Computed values

r2SCAN meta-GGA run on In-Ga-Zn oxide (amorphous, 1:2:1 metal atomic ratio), O atom (bonded to 2 In and 1 Zn; 3.14 Å from the defect) at interstitial H (charge -1; as H on metal; nearest metals Zn at 1.7 Å, Ga at 1.9 Å, Zn at 2.4 Å, Ga at 2.5 Å and In at 3.4 Å) (remark: not checked against measurements; a learned potential made the glass; usually not the lowest form at this charge; without the cell's charged background, about 0.2 eV higher per unit of positive charge; with the core hole its sign may differ) finished: initial-state O 1s binding-energy shift (relative to its element's mean in the defect-free film) = -0.57 eV, initial-state O 1s binding-energy shift (relative to the same atom without the defect) = 0.02 eV
r2SCAN meta-GGA run on In-Ga-Zn oxide (amorphous, 2:3:1 metal atomic ratio), O atom (bonded to 1 In and 2 Ga; to 2 In and 2 Ga without the defect; 3.83 Å from the defect) at interstitial H (charge +1; as a hydroxyl; nearest metals Zn at 2.5 Å, Ga at 2.6 Å, In at 2.6 Å, In at 2.7 Å and In at 2.7 Å) (remark: not checked against measurements; a learned potential made the glass; without the cell's charged background, about 0.2 eV higher per unit of positive charge; with the core hole its sign may differ) finished: initial-state O 1s binding-energy shift (relative to its element's mean in the defect-free film) = 0.54 eV, initial-state O 1s binding-energy shift (relative to the same atom without the defect) = -0.05 eV
r2SCAN meta-GGA run on gallium zinc oxide (amorphous, 1 Ga per 5 Zn), O atom (bonded to 4 Zn; 2.49 Å from the defect) at an O vacancy holding one H (charge -1; as H on metal; the missing O was bonded to 1 Ga and 2 Zn; nearest metals Ga at 1.5 Å, Zn at 1.5 Å, Zn at 1.9 Å, Zn at 3.1 Å and Zn at 3.2 Å) (remark: not checked against measurements; a learned potential made the glass; it may ionize in a larger cell; metals trap two of the electrons, and in HSE06 such forms are almost never as stable as charge +1; without the cell's charged background, about 0.2 eV higher per unit of positive charge; with the core hole its sign may differ) finished: initial-state O 1s binding-energy shift (relative to its element's mean in the defect-free film) = -0.36 eV, initial-state O 1s binding-energy shift (relative to the same atom without the defect) = -0.13 eV
r2SCAN meta-GGA run on In-Ga-Zn oxide (amorphous, 5:1:3 metal atomic ratio), O atom (bonded to 4 In; 3.06 Å from the defect) at an O vacancy (charge 0; the missing O was bonded to 2 In, 1 Ga and 1 Zn; nearest metals In at 1.7 Å, In at 1.9 Å, Zn at 2.6 Å, Ga at 3.2 Å and Ga at 3.3 Å) (remark: not checked against measurements; a learned potential made the glass; with the core hole its sign may differ) finished: initial-state O 1s binding-energy shift (relative to its element's mean in the defect-free film) = -0.05 eV, initial-state O 1s binding-energy shift (relative to the same atom without the defect) = -0.20 eV
r2SCAN meta-GGA run on amorphous In-Zn oxide (In:Zn = 1:3), O atom (bonded to 1 In and 3 Zn; 3.03 Å from the defect) at an O vacancy with one H 3.2 Å away (charge -1; as H on metal; the missing O was bonded to 4 Zn; the metals nearest to the vacant site are Zn at 1.5 Å, Zn at 1.6 Å, Zn at 2.0 Å, Zn at 2.7 Å and Zn at 3.2 Å) (remark: not checked against measurements; a learned potential made the glass; it may ionize in a larger cell; metals trap two of the electrons, and in HSE06 such forms are almost never as stable as charge +1; without the cell's charged background, about 0.2 eV higher per unit of positive charge; with the core hole its sign may differ) finished: initial-state O 1s binding-energy shift (relative to its element's mean in the defect-free film) = 0.30 eV, initial-state O 1s binding-energy shift (relative to the same atom without the defect) = -0.14 eV
r2SCAN meta-GGA run on In-Ga-Zn oxide (amorphous, 3:1:1 metal atomic ratio), O atom (bonded to 3 In and 1 Zn; 3.07 Å from the defect) at an O vacancy holding one H (charge +1; as H on metal; the missing O was bonded to 2 In and 2 Zn; nearest metals Zn at 1.9 Å, Zn at 1.9 Å, In at 2.1 Å, In at 2.5 Å and Zn at 3.7 Å) (remark: not checked against measurements; a learned potential made the glass; without the cell's charged background, about 0.2 eV higher per unit of positive charge; with the core hole its sign may differ) finished: initial-state O 1s binding-energy shift (relative to its element's mean in the defect-free film) = -0.02 eV, initial-state O 1s binding-energy shift (relative to the same atom without the defect) = -0.06 eV
r2SCAN meta-GGA run on amorphous In-Ga-Zn oxide (In:Ga:Zn = 5:1:6), O atom (bonded to 3 In and 1 Zn; 2.64 Å from the defect) at interstitial H (charge +1; as a hydroxyl; nearest metals In at 2.6 Å, Zn at 2.7 Å, In at 2.8 Å, In at 2.8 Å and Ga at 2.9 Å) (remark: not checked against measurements; a learned potential made the glass; without the cell's charged background, about 0.2 eV higher per unit of positive charge; with the core hole its sign may differ) finished: initial-state O 1s binding-energy shift (relative to its element's mean in the defect-free film) = -0.09 eV, initial-state O 1s binding-energy shift (relative to the same atom without the defect) = 0.23 eV
r2SCAN meta-GGA run on indium gallium oxide (amorphous, 1 In per 5 Ga), O atom (bonded to 3 Ga; 3.16 Å from the defect) (the lower in shift of 2 such) at interstitial H (charge -1; as a hydroxyl; nearest metals Ga at 2.3 Å, Ga at 2.8 Å, Ga at 2.8 Å, Ga at 2.8 Å and Ga at 3.2 Å) (remark: not checked against measurements; a learned potential made the glass; the structure isn't a minimum in HSE06; metals trap two of the electrons, and in HSE06 such forms are almost never as stable as charge +1; without the cell's charged background, about 0.2 eV higher per unit of positive charge; with the core hole its sign may differ) finished: initial-state O 1s binding-energy shift (relative to its element's mean in the defect-free film) = -0.10 eV, initial-state O 1s binding-energy shift (relative to the same atom without the defect) = -0.25 eV
r2SCAN meta-GGA run on amorphous In-Ga oxide (In:Ga = 2:1), O atom (bonded to 2 In and 1 Ga; 3.80 Å from the defect) at an O vacancy holding one H (charge +1; as H on metal; the missing O was bonded to 2 In and 1 Ga; nearest metals Ga at 1.9 Å, In at 2.1 Å, In at 2.2 Å, In at 3.4 Å and In at 3.6 Å) (remark: not checked against measurements; a learned potential made the glass; without the cell's charged background, about 0.2 eV higher per unit of positive charge; with the core hole its sign may differ) finished: initial-state O 1s binding-energy shift (relative to its element's mean in the defect-free film) = -0.43 eV, initial-state O 1s binding-energy shift (relative to the same atom without the defect) = 0.02 eV
r2SCAN meta-GGA run on gallium zinc oxide (amorphous, 1 Ga per 1 Zn), O atom (bonded to 3 Ga; 3.72 Å from the defect) at an O vacancy holding one H (charge +1; as H on metal; the missing O was bonded to 2 Ga and 1 Zn; nearest metals Zn at 1.9 Å, Ga at 2.0 Å, Ga at 3.1 Å, Zn at 3.3 Å and Zn at 3.5 Å) (remark: not checked against measurements; a learned potential made the glass; without the cell's charged background, about 0.2 eV higher per unit of positive charge; with the core hole its sign may differ) finished: initial-state O 1s binding-energy shift (relative to its element's mean in the defect-free film) = 0.32 eV, initial-state O 1s binding-energy shift (relative to the same atom without the defect) = -0.07 eV
r2SCAN meta-GGA run on In-Ga-Zn oxide (amorphous, 2:1:1 metal atomic ratio), O atom (bonded to 1 In and 2 Ga; 2.57 Å from the defect) at interstitial H (charge -1; as a hydroxyl; nearest metals Ga at 2.2 Å, Zn at 2.3 Å, In at 2.4 Å, In at 3.0 Å and In at 3.0 Å) (remark: not checked against measurements; a learned potential made the glass; it may ionize in a larger cell; metals trap two of the electrons, and in HSE06 such forms are almost never as stable as charge +1; without the cell's charged background, about 0.2 eV higher per unit of positive charge; with the core hole its sign may differ) finished: initial-state O 1s binding-energy shift (relative to its element's mean in the defect-free film) = -0.02 eV, initial-state O 1s binding-energy shift (relative to the same atom without the defect) = -0.20 eV
r2SCAN meta-GGA run on gallium zinc oxide (amorphous, 5 Ga per 1 Zn), O atom (bonded to 3 Ga; 3.22 Å from the defect) at an O vacancy (charge +2; the missing O was bonded to 3 Ga; nearest metals Ga at 2.0 Å, Ga at 2.1 Å, Ga at 2.7 Å, Ga at 2.9 Å and Ga at 3.3 Å) (remark: not checked against measurements; a learned potential made the glass; includes a lasting rearrangement of the glass; without the cell's charged background, about 0.2 eV higher per unit of positive charge; with the core hole its sign may differ) finished: initial-state O 1s binding-energy shift (relative to its element's mean in the defect-free film) = 0.56 eV, initial-state O 1s binding-energy shift (relative to the same atom without the defect) = -0.10 eV